First-principles data

Task: estimate the DFT-HSE06 result for HfTaCd (P4/nmm).
Answer: electronic DOS in a window of about ±0.2 eV centered on the Fermi energy 0.443 states/eV per atom